Computed values

r2SCAN+SOC gives a neutral Pd self-interstitial (Pd_i) in Ba2SrPd9 [C2/m, monoclinic] (36-atom supercell, referenced to the pure elements) (remark: doubtful: it includes the strain energy of another functional's geometry) a ΔEf of 1.8 eV.
r2SCAN+rVV10 predicts that a neutral vacancy on the Pd sublattice (VPd) (next to 4 Mn and 8 Pd) in MnPd6Al [P4/mmm, tetragonal] (32-atom supercell, referenced to the pure elements) (remark: doubtful: it includes the strain energy of another functional's geometry) has a ΔEf of 1.9 eV.
PET-OMat-S (machine-learned potential) predicts that a neutral Pt-on-B antisite defect (PtB) in CaPt2B2C [I4/mmm, tetragonal] (30-atom supercell, referenced to the pure elements) has a ΔEf of 3.0 eV.
r2SCAN+D3(BJ) gives a neutral C interstitial in Ti4ZnN2 [Cmcm] (42-atom cell, from the pure elements) a ΔEf of 1.1 eV.